With r2SCAN, we obtain for H substituting for Se in cubic ZnSe (charge +1, H relaxed off the site) a displacement of H from the lattice site of 0.85 Å.